Computed values

Crystal	Space group	Functional	Result
CuZnGa$_{3}$	C2/m, monoclinic	DFT (r2SCAN)	ρλ product along the least favorable axis 11.3 ×10⁻¹⁶ Ω m²
BaAg$_{4}$In$_{2}$	I4/mcm, tetragonal	DFT (r2SCAN)	reflection dip wavelength λ$_{dip}$ 650 nm; reflectivity at the bottom of the spectral dip 51 %